DFT results

Crystal & Symmetry & Case & Theory & Result \\
\hline
tetragonal VCoB2 & I-4m2, No. 119 & (100) face, 7.4 Å slab & DFT-PBEsol & electronic DOS in a window of about ±0.2 eV centered on the Fermi energy 0.712 states/eV per atom \\
trigonal Sc3In3Ga2BAl3N12 & P3, No. 143 & - & DFT-PBEsol & electron effective mass m* 0.23 m₀ \\
α-Hg2MoO4 & C2/c, No. 15 & - & rev-vdW-DF2 & electron effective mass m* 0.56 m₀ \\
LiZrTa & P63/mmc & (10-10) surface, 16.5 Å film & PET-OMat-S (machine-learned potential) & surface formation energy 1.4 J m-2 \\